Computed values

Compound & Symmetry & System & Functional & Remark & Result & measured \\
\hline
Ca2Au3Ga5 & Ibam & - & r²SCAN & - & mean atomic volume 20.0 A^3/atom & - \\
orthorhombic ZrTiN & Pmmn & - & r²SCAN & - & mean atomic volume 14.4 A^3/atom & - \\
rhombohedral Sr2AgO2Cl & R-3m & - & r²SCAN & - & shear modulus G 19 GPa; modulus of elasticity in tension 50 GPa & - \\
tetragonal AgAlTe2 (silver aluminium telluride) & I-42d & (110) facet & HSE06, as a correction to r²SCAN+rVV10 & - & IP_HSE06 5.66 eV; EA (HSE06, most stable surface) 3.54 eV & - \\
Cu3Ga3Te4Se2 & C2 & (610) surface & r²SCAN+rVV10 & - & surface energy γ 0.54 J/m² & - \\
orthorhombic La3ZnN & Pnma & - & r²SCAN & - & mean atomic volume 25.9 A^3/atom & - \\
monoclinic HfSnO4 & P2/c & elements: metals & r²SCAN & - & formation energy E_f of the most favorable swap defect between two different elements 0.06 eV & - \\
monoclinic Tl2SnSeS2 & C2/m & - & r²SCAN & - & crystallographic density Dx 6.35 g/cm³; formation energy with respect to competing phases 7 meV per atom; energy of cohesion 3.13 eV/atom & - \\
LN-type zinc metastannate & - & temperature: 300, carriers: electrons, doping: 19 & r²SCAN's bands with HSE06's correction to the gap (with spin-orbit coupling) & - & computed electronic band gap Eg with SOC included 3.19 eV & band gap 3.4 eV \\
Ba8HfTi7O24 & I4mm & - & HSE06 (on a learned potential's structures, which DFT didn't relax again where its forces were small, with any size correction from that potential's own relaxations, and in HSE06's lattice) & here with no correction for the supercell's size & O vacancy migration barrier along the lowest-energy path (HSE06) 0.63 eV & - \\
monoclinic Ba2Si3O8 (dibarium trisilicate) & P21 & - & r²SCAN & - & shear modulus G 35 GPa; modulus of elasticity in tension 88 GPa & - \\
orthorhombic NbPdB & Cmcm & (010) facet & RPBE & on (010), next to Nb and Pd & dissociative chemisorption energy of H2 with fragments on neighbouring sites at the RPBE level -0.51 eV & - \\